Compound & Theory & Depth of the last defect level below the CBM [eV] & log₁₀ of the current density under dark conditions [A/cm²] \\
\hline
tellurium–aluminum complex in a silicon layer of thickness 15 µm and dopant density 1×10¹⁴ cm⁻³ & VASP (PBE, full mesh) & 0.288 & -19.1 \\